{"compound": "Cu(111) with adsorbed FNO and no other surface species or termination layer", "system": "coverage 1.14 per nm², reacted: split into F (on Cu) and NO (on Cu), 1 F-N bond opened", "method": "r2SCAN+rVV10", "minimum F-Cu distance between adsorbate F and surface Cu [Å]": 2.05, "minimum N-Cu distance between adsorbate N and surface Cu [Å]": 1.96}